Calculated properties

HSE12s predicts that rhombohedral MnRu2Ga (space group R-3m) (-0.75% isotropic strain within the (10-10) plane) has a net magnetic moment μ of 0.1 μB/atom.